Simulation summary

An O atom (bonded to 1 In, 1 Ga and 2 Zn; 2.56 Å from the defect) at an O vacancy (charge +2; the missing O was bonded to 2 Ga and 2 Zn; nearest metals Zn at 1.8 Å, Zn at 2.5 Å, Ga at 2.5 Å, Ga at 2.6 Å and Zn at 3.5 Å) in low-density a-InGaZnO4 (ρ = 5.24 g/cm³) was studied in r²SCAN (remark: such values missed their lab check; a learned potential made the glass; includes a lasting rearrangement of the glass), where its quadrupole coupling C_Q of ¹⁷O equals 3.27 MHz and its field-gradient asymmetry η equals 0.59.